| Crystal | Symmetry | Functional | Result | measured |
|---|---|---|---|---|
| gallium tantalate | I4<sub>1</sub>md, tetragonal | DFT (r2SCAN) | density 8.03 g/cm³; energy above competing phases 40 meV/atom; cohesive energy 6.34 eV/atom | - |
| MnP-type vanadium monosulfide | - | DFT (PBE) | density 5.08 g/cm³; energy above competing phases 64 meV/atom; cohesive energy 5.13 eV/atom; states at Fermi level 0.97 per eV per atom | VS (hexagonal, P63/mmc): density 4.89 g/cm³ (theoretical density) |
| elpasolite Rb2NaAlF6 | Fm-3m | r2SCAN+rVV10 | density 4.02 g/cm³; energy above competing phases -53 meV/atom; cohesive energy 4.70 eV/atom | - |
| U2Pt2Sn | P42/mnm | DFT (r2SCAN) | density 14.51 g/cm³; energy above competing phases -31 meV/atom; cohesive energy 5.94 eV/atom; states at Fermi level 0.77 per eV per atom | - |
| Zr<sub>2</sub>O<sub>3</sub>Se | P-3m1, trigonal | DFT (r2SCAN) | density 5.81 g/cm³; cohesive energy 6.88 eV/atom | - |
| CoCsF<sub>4</sub> | P4/mmm, tetragonal | DFT (PBE) | density 4.28 g/cm³; energy above competing phases 23 meV/atom; cohesive energy 3.91 eV/atom | - |
| Th2O2NH | P-4m2 | DFT (r2SCAN) | density 9.53 g/cm³; energy above competing phases -62 meV/atom; cohesive energy 6.92 eV/atom | - |
| iron monotelluride | C2/m, monoclinic | r2SCAN+rVV10 | density 5.95 g/cm³; cohesive energy 3.78 eV/atom; states at Fermi level 0.15 per eV per atom | FeTe (P4/nmm): cohesive energy 650 kJ/mol (heats of formation); FeTe (tetragonal, P4/nmm): density 6.8 g/cm³ (298 K) |
| VLaO<sub>2</sub>N | C2, monoclinic | DFT (r2SCAN) | density 6.67 g/cm³; energy above competing phases 9 meV/atom; cohesive energy 6.50 eV/atom | - |
| VTiCSe | P-3m1, trigonal | DFT (PBE) | density 6.10 g/cm³; energy above competing phases 85 meV/atom; cohesive energy 6.10 eV/atom; states at Fermi level 0.43 per eV per atom | - |
| barium titanium sulfide | C222<sub>1</sub>, orthorhombic | DFT (r2SCAN) | density 4.01 g/cm³; cohesive energy 5.05 eV/atom | - |
| Mn3WO6 | R3 | r2SCAN+U+rVV10 | density 6.48 g/cm³; energy above competing phases 11 meV/atom | - |
| IrW<sub>3</sub>TaC<sub>4</sub> | P6<sub>3</sub>mc, hexagonal | DFT (r2SCAN) | density 16.11 g/cm³; energy above competing phases 234 meV/atom; cohesive energy 7.81 eV/atom; states at Fermi level 0.31 per eV per atom | - |
| AlPdLiF<sub>6</sub> | P-31c, trigonal | DFT (r2SCAN) | density 4.32 g/cm³; energy above competing phases 0 meV/atom; cohesive energy 4.52 eV/atom | - |
| K2TaTlPo4 | I-42m | r2SCAN+rVV10 | density 6.94 g/cm³; energy above competing phases 23 meV/atom; cohesive energy 3.30 eV/atom | - |
| OsB | P63/mmc | DFT (r2SCAN) | density 16.15 g/cm³; cohesive energy 7.06 eV/atom; states at Fermi level 0.48 per eV per atom | - |